Simulation summary

When ScIrSn (space group #216) is calculated with MACE-MPA-0 (machine-learned potential), the K0 is 97 GPa.
When Sc2N (space group #186) is calculated with PET-OMat-S (machine-learned potential), the K0 is 91 GPa.
We ran PBEsol on Rh3ZnGa2 (space group P4/mmm) and found that its K0 is 211 GPa.
We ran HSE06 on Sc2AuGa3 (space group #156) and found that its K0 is 96 GPa.
We ran r2SCAN on MgScPtAu (space group #216) and found that its K0 is 123 GPa.
When CaScZn4 (space group #216) is calculated with PBEsol, the K0 is 72 GPa.
When Zn7S6Se (space group #160) is calculated with PBEsol, the K0 is 77 GPa.
We ran PET-OMat-S (machine-learned potential) on CuGa3Sb2Se2 (space group #115) and found that its K0 is 50 GPa.
When ordered Zr0.5Hf0.5N (space group #59) is calculated with PET-MAD-S 1.6 (machine-learned potential), the K0 is 215 GPa.
When Ti2Ru3P2 (space group R3m) is calculated with PBEsol, the K0 is 231 GPa.
We ran HSE06 on Mn2IrSn (space group #216) (remark: not the ground state) and found that its K0 is 146 GPa.
We ran MACE-MPA-0 (machine-learned potential) on VPdGa (space group P-62m) and found that its K0 is 123 GPa.